According to ωB97M-V/SMD//B3LYP-D4, the intermediate in the aqueous cleavage of the Al-N bond of [Al(OH)3-NH2]⁻ (a cluster model of AlN in an alkali) by F⁻ (3 further explicit waters, etchant at 1 mol/L, a path on which the metal first binds the new group; at this point: with the bond whole and a new group other than water on the metal) (remark: continuum solvation is poor at so high a charge) has a WBI(Al–N_leaving) of 0.32, a partial charge on the central Al from IAO population analysis of 1.46 e, a q_IAO(leaving N) of -0.81 e and a Wiberg bond order (WBO) of the new aluminum–fluorine bond of 0.45. According to r2SCAN with half a core hole, an O atom (neighbours Zn at 1.88 Å (which has 3 O), Zn at 1.94 Å (4 O), In at 2.03 Å (6 O); 3.02 Å from the defect) at an O vacancy (charge 0; the missing O was bonded to 1 In and 3 Zn; nearest metals Zn at 1.5 Å, Zn at 1.6 Å, In at 2.0 Å, Zn at 3.1 Å and Ga at 3.6 Å) in amorphous In-Ga-Zn oxide (In:Ga:Zn = 2:1:2) (1 eV broadening, energy scale calibrated to ZnO's measured peak) (remark: not checked against measurements; a learned potential made the glass) has an O K-edge absorption intensity at the top of peak 1 of 5 (as a cross section) of 0.99 Mb, an O K-edge absorption cross section at the 2nd of 5 peaks of 0.87 Mb, an oxygen K-edge X-ray absorption cross section at peak 3 of 5 of 0.86 Mb, an O K-edge absorption cross section at the 4th of 5 peaks of 0.72 Mb and an O K-edge absorption cross section at the 5th of 5 peaks of 0.44 Mb. According to RPBE//r2SCAN+rVV10, the reaction Ge2H6(g) → GeH3* + GeH3* (dissociative adsorption) at the two atoms of one dimer (bare Si and bare Si) on H-terminated Si0.5Ge0.5(001)-(2×1) apart from the reaction site (2.46 nm² cell) (remark: r2SCAN+rVV10 missed its lab check on barriers; a lower path may exist; one random arrangement of the alloy) has an E_a from the adsorbed state of 0.72 eV, a relative energy of the transition state (zero = separated reactants) of 0.96 eV, an activation energy for the back reaction of 2.76 eV and an effective energy barrier (largest climb from any state to any later state on the path) of 0.96 eV. According to ωB97M-V//ωB97X-D3(BJ), the gas-phase dissociation RuMe(CO)2 → Ru(CO)2 + CH3 (remark: not checked against measurements) has an energy required to break the bond at T = 0 K of 2.30 eV. According to r2SCAN + one-dimensional multiphonon theory with HSE06 coupling, a Tc substitutional on Ga in GaN (gallium nitride) (total magnetization (μB): 1 for q = +1, 0 for q = 0) (remark: other routes probably dominate; depends on where the coupling is taken; such values missed their lab check badly, and real capture can be far faster) has a direct multiphonon electron capture cross-section at 300 K, charge state +1 of 7.5e-17 cm². At the harmonic transition-state theory on r2SCAN+rVV10//rev-vdW-DF2 level, the reaction Co(CH3NC(CH3)NCH2)* → Co* + CH3NC(CH3)NCH2* on Co/Si-terminated CoSi(100) (remark: the same calculation in rev-vdW-DF2 missed its lab check on barriers; the energy of spin polarization is rev-vdW-DF2's; the slab's lower magnetic state isn't used) shows a 200 °C forward rate constant, log10(k/s⁻¹) of 2.0, a 300 °C forward rate constant, log10(k/s⁻¹) of 3.8, a 400 °C forward rate constant, log10(k/s⁻¹) of 5.0 and a common logarithm of the rate constant of the back reaction in s⁻¹ per site, at 300 °C and unit coverages of 7.7. At the r2SCAN+rVV10 level, polar orthorhombic (Pca21) HfO2 with La on 3.12% of the cation sites and F on 1.56% of the anion sites (stress-free, one quasi-random Hf31LaO63F cell, uniform polarization reversal with oxygen crossing the cation planes, through Pbcm) shows a mean anion displacement relative to the cations of 0.695 angstrom and a path-averaged Z* per anion of -2.01 e. According to ωB97M-V/C-PCM//B3LYP-D4, HCl attack on a GeF3-OGe(OH)3 cluster representing GeO2 with Ge–O bond rupture in aqueous medium (3 further explicit waters, etchant at 1 mol/L, its parts already together, associative path) (remark: this method missed its lab check; in ωB97M-V/SMD it lies below a neighboring minimum, so is no barrier from that side) has a G(TS3, H transfer) − G(isolated reactants) at 25 °C of -33.9 kJ/mol. At the transition-state theory on rev-vdW-DF2//r2SCAN+rVV10 (no better than guessing on published processes) level, the initial uptake of (2,4-dimethylpentadienyl)(ethylcyclopentadienyl)ruthenium after the inhibitor butylphosphonic acid (100 Pa; a full layer wherever it stays) on adsorbate-free TiN(100) paired with non-crystalline SiO2 bearing 4.1 OH per square nanometre (precursor at 10 Pa) (remark: this method missed its lab check on sticking probabilities; first steps on ideal surfaces, not a film's selectivity; one patch of a glass that a learned potential made; the limits are for a further step that takes 1 s or no time; the slab has a lower form; this approach missed its lab check on selectivity; uptake on SiO2 is rough; uptake on TiN(100) may be too low) shows a lower end of the estimated range of log10 of the TiN(100) versus SiO2 uptake-rate ratio at 250 °C of -72.9 and an upper bound on log10(r_TiN(100)/r_SiO2) at 250 °C of -71.9. According to rev-vdW-DF2, Si2H6 adsorbed on Ni/Si-terminated NiSi(111) precovered with 1.9 acac per nm² (1.54 nm² cell, acac: acetylacetonate) has a net atoms-in-molecules (AIM) charge of the adsorbate of -0.02 e, a ΔWF on adsorption of 0.07 eV and a highest adsorbate normal-mode frequency (harmonic approximation) of 2178 cm⁻¹. According to LAK ΔSCF on r2SCAN geometries, a Zn atom (neighbours O at 1.87, 1.92, 2.00 and 2.02 Å; nearest metal Zn at 2.86 Å; 2.52 Å from the defect) at interstitial H (charge +1; as a hydroxyl; nearest metals Zn at 2.5 Å, In at 2.5 Å, Zn at 2.7 Å, In at 2.8 Å and Ga at 3.5 Å) in amorphous In-Ga-Zn oxide (In:Ga:Zn = 3:1:2) (remark: not checked against measurements; a learned potential made the glass; includes a lasting rearrangement of the glass; without the cell's charged background, about 0.2 eV higher per unit of positive charge) has a Zn 2p core-level binding energy shift relative to the Zn average in the defect-free film of 0.46 eV. At the DFT (r2SCAN) level, Cl at the bcc Mo Σ3(110) twist grain boundary (one solute atom per 0.84 nm²) (remark: only its sign was checked against measurements) shows a Rice-Wang strengthening energy per solute atom (positive = strengthening, negative = embrittling), solute in its most stable site on either fracture surface of -5.67 eV and a work of separation with solute minus that without, per area (solute at the most stable site of either fracture surface) of -1.08 J/m².